Simulation summary

Within r2SCAN, Sn₄Cu₂In (R3̄m, no. 166) (-2% biaxial strain in the (11-20) plane) (remark: without LO-TO splitting) is found to have a highest zone-center phonon of 160 cm-1.
Within optB88-vdW+SOC, Y3Fe2Zn (P4/mmm) is found to have a magnetic moment of 0.34 μB/atom.
InLiNa₂BrCl₅ (P1, no. 1) was studied in PET-MAD-S 1.6 (machine-learned potential), where its transverse speed of sound in a polycrystal equals 1.791 km/s and its elastic Debye temperature equals 200.9 K.
CoFe₂Ge (P4/mmm, no. 123) (-0.5% biaxial strain in the (100) plane) was studied in HISS, where its calculated band gap equals 0.00 eV.
Within r2SCAN, YNbGa (P4/nmm) is found to have a density of 6.367 g/cm³, a mean distance to the nearest neighbour of 2.870 Å, a lattice constant a of 4.046 Å, a lattice constant c of 8.013 Å and a mean distance from the Ga site to its 9 nearest neighbours of 2.939 Å.
Li₂SrGeS₂Se₂ (C2, no. 5) (-1% biaxial strain in the (001) plane) was studied in PBEsol, where its energy relative to the unstrained cell equals 1.179 meV/atom and its mean in-plane stress, positive in tension equals -0.872 GPa.
Cd₂MgBe₃Se₆ (C2, no. 5) was studied in r2SCAN, where its mean electronic relative permittivity equals 5.704 and its long-wavelength refractive index (mean over directions) equals 2.388.
W₂Ta₂S₇Se (P3m1, no. 156) was studied in rVV10, where its lowest optical phonon at the zone centre (negative if imaginary) equals 13.96 cm⁻¹.
CaF2-type CoSi₂ (+2% biaxial strain in the (001) plane) was studied in WC, where its density of states within about 0.2 eV of the Fermi level equals 0.354 states/eV per atom and its mean Fermi velocity equals 7.247 10⁵ m/s.
SrRh2GeP (I4mm) was studied in PET-OMAD-S (machine-learned potential), where its shear modulus (Hill average) equals 48.52 GPa, its Young's modulus (Hill average) equals 119.1 GPa, its elastic constant C11 equals 189.6 GPa, its elastic constant C12 equals 80.05 GPa, its elastic constant C13 equals 54.36 GPa and its elastic constant C33 equals 55.52 GPa.
Within MACE-MPA-0+D3(BJ) (machine-learned potential), PbSrSO₆ (P312, no. 149) is found to have a lowest optical phonon at the zone centre (negative if imaginary) of 74.65 cm⁻¹.
InScF₄ (C2/c, no. 15) was studied in PBEsol, where its transverse speed of sound in a polycrystal equals 2.184 km/s and its elastic Debye temperature equals 283.4 K.
Within HSE06, HgNa₂GeSSe₃ (Cm, no. 8) is found to have a hole mass (harmonic mean over directions) of 0.990 m_e.
Cs₄SiGeS₆ (Cm, no. 8) (at 2 GPa) was studied in r2SCAN, where its volume equals 31.1 Å³/atom.
Within r2SCAN, Cd₂Zn₂SeS₃ (P1, no. 1) is found to have a volume of 22.3 Å³/atom.
AlHg₂CuSe₄ (I4̄2m, no. 121) was studied in PBEsol, where its lowest optical phonon at the zone centre (negative if imaginary) equals 34.61 cm⁻¹, its mean lattice thermal conductivity at 300 K equals 1.468 W/(m K), its lattice thermal conductivity across the c axis at 300 K equals 1.683 W/(m K), its lattice thermal conductivity along the c axis at 300 K equals 1.039 W/(m K) and its mean lattice thermal conductivity at 300 K with a single isotope of each element equals 1.476 W/(m K).